unsupported (001) nanosheet comprising 6 cationic layers of m-ZrO2 (P21/c), 2×1 cell, bare, doped with 2 N for O and 1 O vacancy per 54 Å² cell, dopants in the middle layers by r²SCAN+rVV10 (remark: not checked against measurements; the doped film is only metastable) -> E_sol (NH3 in, H2O out) 3.249 eV per N, unsigned change in vacuum-level step relative to the undoped film 0.15 eV